Calculated properties

With optB88-vdW, we obtain for tetragonal Nb₃FeRh₂ (P4/mmm) a magnetic moment of 0.09 Bohr magnetons per atom.
With WC, we obtain for NiPt2Zn (P4/mmm) a magnetic moment of 0.00 Bohr magnetons per atom.
With r2SCAN, we obtain for monoclinic Cd₃FeCu₂O₆ (C2/m) a magnetic moment of 0.31 Bohr magnetons per atom.
With r2SCAN, we obtain for L12 Fe₃Pt (+2.4% biaxial strain in the (110) plane, other dimensions held) a magnetic moment of 2.38 Bohr magnetons per atom. When unstrained Fe3Pt (Cu3Au (L1_2) type, ordered, Pm-3m) is measured, the saturation moment per atom is 2.2 μB (extrapolated to 0 K, magnetization).
With HSEsol, we obtain for L12 CrPd₃ (+6.75% shear strain between [110] and [001]) (remark: not the ground state) a magnetic moment of 0.83 Bohr magnetons per atom.
Calculations on cubic Sr₂YFeO₆ (Fm3̄m) with vdW-DF2 (remark: not the ground state) yield a magnetic moment of 0.30 Bohr magnetons per atom.
Calculations on WCo3 (I4/mmm) with PBEsol yield a magnetic moment of 0.40 Bohr magnetons per atom.
With WC, we obtain for tetragonal Rh₂Cu₃ (I4/mmm) (remark: doubtful) a magnetic moment of 0.19 Bohr magnetons per atom.